Simulation summary

We ran MACE-MPA-0+D3(BJ) (machine-learned potential) on PbBi2HfO6 (R3) and found that its formation energy per atom is -2.04 eV per atom.
When KLi2BN2 (I4/mmm) is calculated with PBEsol (remark: doubtful: it includes the strain energy of another functional's geometry), the formation energy per atom is -0.78 eV per atom.
When PZT 50/50 (R3m) is calculated with LDA, the formation energy per atom is -2.75 eV per atom.
We ran MACE-MPA-0 (machine-learned potential) on TaSbO5 (Pmmm) and found that its formation energy per atom is -2.18 eV per atom.
We ran PBE on LuAP (R-3c) and found that its formation energy per atom is -3.20 eV per atom.
We ran MACE-MPA-0 (machine-learned potential) on GeSb7 (R3m) and found that its formation energy per atom is 0.05 eV per atom.
When In3B3P5As (P3m1) is calculated with PBE, the formation energy per atom is 0.17 eV per atom.
We ran PBE on a sheet of ZrPtS3Se and found that its formation energy per atom is -0.89 eV per atom.